Simulation summary

monoclinic NaLiAlF5 (space group C2/c)
functional: r2SCAN
energy above the convex hull: 10 meV/atom
atomisation energy per atom: 4.84 eV atom⁻¹
crystallographic density Dx: 2.78 g/cc

hexagonal Ca3NiGa3Si2 (space group P-62m)
functional: r2SCAN
shortest Ni–Ga distance: 2.67 angstrom
shortest Ga–Si distance: 2.68 angstrom
shortest Ca–Ni distance: 2.83 angstrom